DFT results

Fm-3m HfO2(110) on F-43m YNiSb(110) by r²SCAN+rVV10 with HSE06 band edges -> valence offset (film less substrate) -4.09 eV, conduction offset (film less substrate) 0.94 eV
Ag2GeO3(011)/zinc-blende BN(110) heterostructure by r²SCAN+rVV10 with HSE06 band edges -> valence offset (film less substrate) 0.08 eV, conduction offset (film less substrate) -4.47 eV